Within r2SCAN-D4/SMD//B3LYP-D4, Si(OH)F2–OSi(OH)3 + H2O (aqueous Si–O cleavage assisted by H3PO4, SiO2 cluster model) (3 additional explicit water molecules, 1 M etchant, associative mechanism) (remark: this method missed its lab check) is found to have a ΔG_TS4 relative to the sum of the isolated reactants (Si-O scission, T = 25 °C) of 45.5 kJ/mol and a free energy of the product complex with respect to the isolated reactants at 25 °C of 9.0 kJ/mol.
the aqueous cleavage of the Si-N bond of Si(NH2)(OH)2-NH2 (a cluster model of silicon nitride) by F⁻ (3 further explicit waters, etchant at 1 mol/L, associative path) was studied in r2SCAN-D4/SMD//B3LYP-D4 (remark: this method missed its lab check), where its ΔG_TS4 relative to the sum of the isolated reactants (Si-N scission, T = 25 °C) equals 19.6 kJ/mol and its free energy of the product complex with respect to the isolated reactants at 25 °C equals -27.1 kJ/mol.
Within DLPNO-CCSD(T)/CBS//B3LYP-D4 plus ωB97M-V/SMD solvation, H3O⁺-assisted hydrolysis of Si(OH)F2–OSiH3 (a cluster mimicking SiO2) at the Si–O bond in water (3 additional explicit water molecules, 1 M etchant, associative mechanism) (remark: this method missed its lab check; probably too high, as the hydronium must stay beside the bond) is found to have a G(TS4) − G(separated reactants) for Si–O cleavage with H transfer at 25 °C of 79.3 kJ/mol and a free energy of the product complex with respect to the isolated reactants at 25 °C of 56.2 kJ/mol.
Within ωB97M-V/SMD//B3LYP-D4, the aqueous cleavage of the Si-N bond of Si(NH2)2F-NHSiH3 (a cluster model of silicon nitride) by water (helped by acetic acid) (3 additional explicit water molecules, 1 M etchant, associative mechanism) (remark: this method missed its lab check) is found to have a ΔG_TS4 relative to the sum of the isolated reactants (Si-N scission, T = 25 °C) of -8.5 kJ/mol and a free energy of the product complex with respect to the isolated reactants at 25 °C of -80.0 kJ/mol.
Within r2SCAN-D4/SMD//B3LYP-D4, the aqueous oxidation of the Ge-Sn bond of GeF3-SnH3 (a cluster model of GeSn) by peracetic acid (3 further explicit waters, etchant at 1 mol/L, multistep oxidation) (remark: this method missed its lab check) is found to have a Gibbs energy of the fourth transition state relative to the separated reactants (Sn-O forms and Sn-O breaks, 25 °C) of 29.2 kJ/mol, a Gibbs energy of the fourth intermediate relative to the separated reactants (with the bond broken and nothing in its place, 25 °C) of 26.3 kJ/mol, a Gibbs energy of the fifth transition state relative to the separated reactants (Ge-O forms and O-O breaks, 25 °C) of 50.4 kJ/mol and a free energy of the product complex with respect to the isolated reactants at 25 °C of -372.8 kJ/mol.
Within r2SCAN-D4/SMD//B3LYP-D4, the aqueous oxidation of the Ge-Si bond of Ge(OH)2F-SiH3 (a cluster model of SiGe) by HO2⁻ (3 further explicit waters, etchant at 1 mol/L, multistep oxidation) (remark: this method missed its lab check) is found to have a Gibbs energy of the fourth transition state relative to the separated reactants (Si-O forms and 2 H transfers, 25 °C) of -28.5 kJ/mol, a Gibbs energy of the fourth intermediate relative to the separated reactants (with the bond broken and nothing in its place, 25 °C) of -49.0 kJ/mol, a Gibbs energy of the fifth transition state relative to the separated reactants (Si-O breaks and H transfer, 25 °C) of -45.3 kJ/mol, a Gibbs energy of the fifth intermediate relative to the separated reactants (with the bond broken and nothing in its place, 25 °C) of -85.0 kJ/mol, a Gibbs energy of the sixth transition state relative to the separated reactants (Ge-O forms, O-O breaks and H transfer, 25 °C) of -50.0 kJ/mol and a free energy of the product complex with respect to the isolated reactants at 25 °C of -483.8 kJ/mol.
the aqueous reaction of water with the SiGeSn model cluster SiF3-SnH3 that breaks the Si–Sn bond (microsolvated by 3 additional waters, in pure water, associative channel) was studied in LC-ωPBE-D3(BJ)/SMD//B3LYP-D4 (remark: this method missed its lab check), where its Gibbs free energy of the fourth transition state (H transfer) relative to the separated reactants at 25 °C equals 47.0 kJ/mol and its free energy of the product complex with respect to the isolated reactants at 25 °C equals -67.3 kJ/mol.
the aqueous cleavage of the Si-O bond of Si(OSi(OH)3)F2-OSi(OH)3 (a cluster model of SiO2) by F⁻ (3 further explicit waters, etchant at 1 mol/L, associative path) was studied in LC-ωPBE-D3(BJ)/SMD//B3LYP-D4 (remark: this method missed its lab check; in ωB97M-V/SMD it lies below a neighboring minimum, so is no barrier from that side), where its Gibbs free energy of the fourth transition state (H transfer) relative to the separated reactants at 25 °C equals 26.5 kJ/mol and its free-energy difference at 25 °C (fifth transition state, with Si–O cleavage, minus separated reactants) equals 28.8 kJ/mol.
the aqueous cleavage of the Si-Si bond of Si(OSiH3)3-SiH3 (a cluster model of silicon under its native oxide) by water (microsolvated by 3 additional waters, in pure water, associative channel) was studied in LC-ωPBE-D3(BJ)/SMD//B3LYP-D4 (remark: this method missed its lab check; in ωB97M-V/SMD it lies below a neighboring minimum, so is no barrier from that side), where its ΔG(TS4) vs. separated reactants (2 H transfers, 25 °C) equals 88.7 kJ/mol.
the cleavage of the Si–O bond in the Ga silicate model cluster Si(OH)3-OGa(OH)2(H2O) by aqueous HF in the presence of H3O⁺ (microsolvated by 3 additional H2O, c(preassociated etchant) = 1 mol/L, associative path) was studied in r2SCAN-D4/SMD//B3LYP-D4 (remark: this method missed its lab check; in ωB97M-V/SMD it lies below a neighboring minimum, so is no barrier from that side; includes the metal's uptake of water; the metal may hold too few waters; forms with a further bridge, which can be much lower, were left out), where its Gibbs free energy of the fourth transition state (H transfer) relative to the separated reactants at 25 °C equals -8.6 kJ/mol.